DFT results

Within r²SCAN+rVV10, CuPtSbS2 in Cmc21 is found to have a theoretical band gap of 0.00 eV. OsSi₁₅B₈P₈ in C2, #5 was studied in DFT-r2SCAN, where its net magnetic moment equals 0.00 μB per atom. Within DFT-r2SCAN, the (100) face of Lu₃Ni₂Ga₄ in Pnma, #62 (treated as non-magnetic) is found to have a work function of 3.29 eV. Within DFT-r2SCAN, the (331) face of Nb₃Cr₃N in Fd-3m, #227 is found to have a surface energy of 2.60 J/m². Within r²SCAN+rVV10, Cs₂PbO₂ in P-1, #2 is found to have a formation energy of -1.43 eV per atom. The (21-30) surface of BaTaS3 in P63/mmc was studied in DFT-PBEsol, where its surface energy equals 0.33 J/m². ABW-type CsFeSiO₄ was studied in r²SCAN+U, where its formation energy equals -2.45 eV per atom. The (10-17) face of PtB in R-3m, #166 was studied in DFT-r2SCAN, where its surface energy equals 1.85 J/m². RbHg(NO₃)Cl₂ in P6₃/mmc, #194 was studied in r²SCAN+rVV10, where its volume equals 19.6 Å³ per atom. Within r²SCAN with the RPA's correction, a neutral O vacancy (V_O) in CaLaAlO₄ in I4mm, #107 is found to have an energy of a vacancy of the most electronegative element with the RPA's correction of 6.97 eV. Within DFT-r2SCAN, a neutral Sn vacancy (V_Sn) in NiAuSn₂ in P-3m1, #164 is found to have a change of the net moment by a vacancy of 0.00 μB. La₁₆YNi₇Ir₈O₄₈ in P-1, #2 was studied in r²SCAN+U, where its bulk modulus equals 171 GPa.